First-principles data

[r2SCAN+rVV10//rev-vdW-DF2] reaction Ru(C2H5)Cp(CO)2* → RuCp(CO)2* + C2H5* on Ru(10-15) precovered with 8.9 O per nm², lateral cell area: 1.69 nm² (remark: the same calculation in rev-vdW-DF2 missed its lab check on clean surfaces' barriers; the layer has a lower arrangement that the search missed; the program warned about an electronic state; the layer rearranges into a higher form than its reference, and a lower one may exist; the search may have missed a lower arrangement of the layer): transition-state energy referenced to the vapour-phase reactant = -1.19 eV
[r2SCAN molecular dynamics] β-Si3N4(0001) with 6.0 Si-H and 6.0 NH per nm², one impact of a neutral 50 eV Ar atom, incident along the normal, on a line that passes 0.10 Å from H 0.6 Å above the top and 0.53 Å from N 0.2 Å below the top, slab at 0 K, depths below the host's highest atom, negative above it (remark: one trajectory, not a mean): slab kinetic energy at 24.1 fs = 16.84 eV, slab kinetic energy at 31.8 fs = 19.45 eV, slab kinetic energy at 97.2 fs = 11.51 eV, slab kinetic energy at 151.9 fs = 12.11 eV, slab kinetic energy at 185.1 fs = 10.11 eV, slab kinetic energy at 232.1 fs = 8.02 eV
[rev-vdW-DF2] bare Ir(111) surface, band of the skeletal bend at N bonded to two C and two Ir (mixed with the skeletal bend at Ir bonded to 9 Ir and N; antisymmetric Ir-N stretch of N bonded to two C and two Ir; the 2nd highest in wavenumber of 3 such; one mode per cell) at the reacting site after the step Hf(NMe2)4 → Hf(NMe2)3* + NMe2*, A_cell = 1.0 nm² (remark: not checked against measurements; the product may have lower forms): infrared intensity I_⊥ (per cell, field perpendicular to the surface plane) = 0.0 km/mol
[r2SCAN] Cl-decorated O vacancy near the interface of amorphous HfO2 on amorphous SiO2, d_int = 1.2 Å (in a-HfO2, from interface #1) (remark: one site in one model; a metastable level in HSE06; the glass itself may hold the carrier; includes a wider rearrangement of the stack; the same calculation in HSE06 missed its lab check): +1/0 trap level above the valence band edge of amorphous HfO2 = 4.07 eV